At the PBE level, AlInCdO4 (space group Imma) ((001) plane strained biaxially by +4.5%) shows a conduction-band effective mass of 0.20 m_0.